Calculated properties

According to r2SCAN on r2SCAN+rVV10 geometries, a surface N atom (bonded to 3 Al, and to C of the adsorbate; 0.2 Å above the adsorbate-free surface's top heavy atom) beside intact adsorbed hexafluoroacetylacetone (enol) on clean (10-10) surface of AlN (areal coverage of 1.08 per square nanometer) (remark: at best metastable, as a reacted form is lower) has a N Bader charge (ground state) of -1.85 e and a QTAIM charge of N in the presence of the core hole, including the hole's charge of -1.48 e.

At the r2SCAN on r2SCAN+rVV10 geometries level, a surface N atom (bonded to 3 Ga, and to O of the adsorbate; 0.1 Å below the adsorbate-free surface's top heavy atom) beside intact adsorbed O2 on clean (10-10) surface of GaN (areal coverage of 1.01 per square nanometer) shows a N Bader charge (ground state) of -0.94 e and a QTAIM charge of N in the presence of the core hole, including the hole's charge of -0.83 e.